Calculated properties

formula; symmetry; case; method; remark; E_surf [J m⁻²]
HgBa₂O₂Br₂; C2/m; (0 1 0) surface plane, 6.4-Å-thick slab; r2SCAN+D4; doubtful: it includes the strain energy of another functional's geometry; 0.57
In₇Au₂Sr₃; C2/m; (1 0 0) surface plane, 15.0-Å-thick slab; HSE06 hybrid DFT; doubtful: it includes the strain energy of another functional's geometry; 0.58
Ni₂As; Fm-3m; (1 1 1) surface plane, 6.2-Å-thick slab; DFT-LDA; doubtful: it includes the strain energy of another functional's geometry; 0.62
Ga₂Ba₃Ge₂; Immm; (0 1 0) surface plane, 12.4-Å-thick slab; WC; doubtful: it includes the strain energy of another functional's geometry; 0.99
CuHfSc; I4mm; (1 1 0) surface plane, 6.7-Å-thick slab; r2SCAN+SOC; doubtful: it includes the strain energy of another functional's geometry; 1.48
Sn₆InCu₃Au₂; P-3m1; (10-10) surface plane, 11.2-Å-thick slab; HSE12; doubtful: it includes the strain energy of another functional's geometry; 0.58
Hf₂YN₃; P-3m1; (11-20) surface plane, 9.7-Å-thick slab; r2SCAN meta-GGA; -; 2.66
AuZr₂B₂; Cmmm; (1 1 0) surface plane, 9.1-Å-thick slab; HSE06 hybrid DFT; doubtful: it includes the strain energy of another functional's geometry; 2.67
CrInCs₂I₆; Fm-3m; (1 1 0) surface plane, 16.6-Å-thick slab; PET-OMat-S (machine-learned potential); not the ground state; 0.08
ZnAuMgBa; R3m; (11-20) surface plane, 4.7-Å-thick slab; HSE12s+SOC; doubtful: it includes the strain energy of another functional's geometry; 0.62
InPd₂Th₂; P4/mbm; (1 0 0) surface plane, 3.9-Å-thick slab; r2SCAN+D3(BJ)-ATM+SOC; doubtful: it includes the strain energy of another functional's geometry; 1.70
GaCo₃Ti₂; P-3m1; (10-10) surface plane, 10.6-Å-thick slab; r2SCAN+rVV10; doubtful: it includes the strain energy of another functional's geometry; 2.94
Co2Cu2Al; I4/mmm; (001) surface, 21.3 Å film; DFT (PBEsol); -; 1.89
Y8Zn2In; C2/m; (110) surface, 4.8 Å film; DFT (PBEsol); -; 1.15
TiRh2; Cmmm; (100) surface, 7.6 Å film; DFT (PBEsol); -; 2.73
Fe₃La₂; P-3m1; (10-10) surface plane, 3.5-Å-thick slab; r2SCAN meta-GGA; doubtful: it includes the strain energy of another functional's geometry; 1.29